Calculated properties

r2SCAN+rVV10 predicts that Pca2₁ Hf<sub>0.5</sub>Zr<sub>0.5</sub>O<sub>2</sub> with 12.5% Ce on the cation sites (+2% biaxial strain relative to the polar phase's (111) plane, lowest-energy orientation for this phase, one Hf<sub>14</sub>Zr<sub>14</sub>Ce<sub>4</sub>O<sub>64</sub> SQS cell) has an ECN(Ce) of 6.7, an average bond length of Ce of 2.282 Å, an ECN(Hf) of 6.7, an average bond length of Hf of 2.147 Å, an ECN(Zr) of 6.6 and an average bond length of Zr of 2.156 Å. r2SCAN+rVV10 predicts that Hf<sub>0.5</sub>Zr<sub>0.5</sub>O<sub>2</sub>:(Ge,Ce) in the polar Pca2₁ phase, on 3.12% and 3.12% of cation sites respectively (zero pressure, one Hf<sub>15</sub>Zr<sub>15</sub>GeCeO<sub>64</sub> SQS) has an ECN(Ce) of 6.7, an average bond length of Ce of 2.260 Å, an ECN(O) of 3.3 and an average bond length of O of 2.129 Å. r2SCAN+rVV10 predicts that the antipolar Pbca phase of ZrO<sub>2</sub> with 6.25% Ce substitution on the cation sublattice (+2% biaxial strain relative to the polar phase's (001) plane, lowest-energy orientation for this phase, one Zr<sub>30</sub>Ce<sub>2</sub>O<sub>64</sub> SQS cell) has an ECN(Ce) of 6.8, an average bond length of Ce of 2.279 Å, an ECN(Zr) of 6.8, an average bond length of Zr of 2.166 Å, an ECN(O) of 3.4 and an average bond length of O of 2.168 Å.